Computed values

| formula | space group | method | calculated band-gap energy [eV] |
|---|---|---|---|
| tetragonal LiPN2 | I-42d | GW (G0W0@PBE) | 5.33 |